{"formula": "ordered GaP0.25As0.75", "sg": "#6", "case": "at 0.5 GPa", "xc": "GFN1-xTB (tight binding)", "atomic volume [Å3/atom]": 23.4}